polar orthorhombic (Pca2_1) ZrO2, La on 6.25% of cation sites, Sc on 6.25% of cation sites, compensating O vacancies on 3.12% of O sites, fully relaxed, single Zr28La2Sc2O62 SQS
functional: HSE06
remark: not checked against measurements; a more distorted form of the stress-free polar phase is lower
Hill bulk modulus: 192 GPa
Hill shear modulus: 88 GPa